Q: What does HSE06 give for Hg3La2Sr [P4/mmm, no. 123] (+4.5% shear deformation between [100] and [001])?
A: The lowest optical-branch frequency at the BZ center (negative for an imaginary mode) is 38.27 cm⁻¹.

Q: What does PBEsol give for CdPb3Se2Te2 [R3m, no. 160]?
A: The lowest optical-branch frequency at the BZ center (negative for an imaginary mode) is 39.91 cm⁻¹, the isotropic average of the lattice thermal conductivity tensor at 300 K is 0.828 W/(m K), the κ_lat ⊥ c at 300 K is 0.789 W/(m K), the lattice thermal conductivity in the c direction at 300 K is 0.905 W/(m K) and the isotopically pure lattice thermal conductivity κ_pure at 300 K, averaged over x, y and z is 0.828 W/(m K).

Q: What does MACE-MPA-0 (machine-learned potential) give for ZrCu2Te3 [C2/m, no. 12] (at 6 GPa)?
A: The lowest optical-branch frequency at the BZ center (negative for an imaginary mode) is 41.76 cm⁻¹.

Q: What does PBEsol give for Zn2GeSiSbP3 [P1, no. 1]?
A: The lowest optical-branch frequency at the BZ center (negative for an imaginary mode) is 77.55 cm⁻¹.

Task: estimate the PET-MAD-S 1.6+D3(BJ) (machine-learned potential) result for Sn2HfS5Se [Cm, no. 8] (uniaxially strained by -3% along [001]).
Answer: lowest optical-branch frequency at the BZ center (negative for an imaginary mode) 43.93 cm⁻¹

Q: What does r2SCAN give for Al4Ga2PNAs4 [Cm, no. 8]?
A: The lowest optical-branch frequency at the BZ center (negative for an imaginary mode) is 83.23 cm⁻¹.

Q: What does revPBE0 give for CdB2PbO6 [R-3, no. 148]?
A: The lowest optical-branch frequency at the BZ center (negative for an imaginary mode) is 114.6 cm⁻¹.

Q: What does HSE06 give for TiSiCSn [R3m] (remark: doubtful: the run may have ended in a false, metastable or unconverged electronic or spin state)?
A: The lowest optical-branch frequency at the BZ center (negative for an imaginary mode) is -411.4 cm⁻¹.

Task: estimate the PBEsol result for CaOsRuO6 [P312] (on the lattice of SrOsRuO6) (remark: doubtful).
Answer: lowest optical-branch frequency at the BZ center (negative for an imaginary mode) 121.9 cm⁻¹

Task: estimate the AM05 result for cassiterite (SnO2).
Answer: lowest optical-branch frequency at the BZ center (negative for an imaginary mode) 109.6 cm⁻¹

Q: What does PBEsol give for SnZn4S5 [I4/mmm, no. 139]?
A: The lowest optical-branch frequency at the BZ center (negative for an imaginary mode) is -74.80 cm⁻¹.

Q: What does r2SCAN give for Ga4Se3S5 [P1, no. 1] (+2.4% equibiaxial strain in (001), other strain components zero)?
A: The lowest optical-branch frequency at the BZ center (negative for an imaginary mode) is 51.84 cm⁻¹, the one-third of the trace of the high-frequency dielectric tensor is 5.961 and the n_avg (long-wavelength limit, mean over directions) is 2.442.

Q: What does PBEsol give for SnCdCu2Te4 [I-42m, no. 121]?
A: The lowest optical-branch frequency at the BZ center (negative for an imaginary mode) is 41.69 cm⁻¹, the isotropic average of the lattice thermal conductivity tensor at 300 K is 5.622 W/(m K), the κ_lat ⊥ c at 300 K is 5.941 W/(m K), the lattice thermal conductivity in the c direction at 300 K is 4.983 W/(m K) and the isotopically pure lattice thermal conductivity κ_pure at 300 K, averaged over x, y and z is 5.706 W/(m K).

Task: estimate the r2SCAN result for beta-HgS [F-43m, no. 216] (+3.6% shear deformation between [110] and [001]).
Answer: lowest optical-branch frequency at the BZ center (negative for an imaginary mode) 154.3 cm⁻¹

Q: What does PET-OMat-S (machine-learned potential) give for Al4Co [R-3m, no. 166]?
A: The lowest optical-branch frequency at the BZ center (negative for an imaginary mode) is 77.18 cm⁻¹.

Task: estimate the SevenNet-l3i5 (machine-learned potential) result for LuAl2Ga2N5 [R3m].
Answer: lowest optical-branch frequency at the BZ center (negative for an imaginary mode) 49.91 cm⁻¹